First-principles data

crystal; symmetry; case; functional; remark; calculated band gap [eV]
Ru3Ga2Al; #65; -; HSE06; -; 0.00
(101)-oriented Cr2CoB2 surface; #127; 9.1 Å film; r²SCAN; -; 0.00
FrGaP; Immm; (100) surface, 7.7 Å film; r²SCAN; -; 0.28
(100)-oriented Ir7Rh3 surface; #12; 13.5 Å film; HSE06; -; 0.00
LuAP (lutetium orthoaluminate); -; -; HSE06; -; 7.73
(10-10)-oriented Rb2AgCoCl6 surface; #164; 11.8 Å film; WC; -; 0.78
ZrTiPd2; -; (110) thin film, about 13 Å thick (on the ordered crystal's own axes), with Zn for the outermost Pd; HSE06; -; 0.00
MoPt5Cu4; #123; -; HSE06; -; 0.00
Pb8Se3S3Te2; #22; -; mBJ; doubtful: the cell's symmetry or starting geometry may have kept it from a lower structure; 0.78
Na2LiPSe4; I-4; (100) surface, 14.2 Å film; HISS; -; 2.92
Zr4NiCu; #124; -; r²SCAN; -; 0.00
LaPtPdIn; #187; -; HSE03; -; 0.00
MgHg2Se3; #8; -; B3PW91; -; 1.13
(100)-oriented MoAlSb surface; #107; 8.6 Å film; HSEsol; -; 0.00
MgAgInSe3; Cm; (010) surface, 6.4 Å film; GGA-PBEsol; -; 1.27
SrCaSCl2; #10; -; r2SCAN+D3(BJ); -; 4.03
Pd7Cu4Ga; #164; -; HISS; -; 0.00
(10-10)-oriented Ca2CdO3 surface; #164; 8.8 Å film; HSE06; -; 1.75
Pt2Ni3Cu; #123; -; HSE06; -; 0.00
SrLaAg2Ge2; P-3m1; -; GGA-PBEsol; -; 0.00
RbBeCl3; #36; -; HSE12s; -; 6.71
(100)-oriented Ga5As4Sb surface; #82; 4.5 Å film; sX-LDA; -; 0.00
Zr2Ta3Ge4; #14; -; HSE12; -; 0.00
ZrNbCAs; #164; -; HSE12s; -; 0.00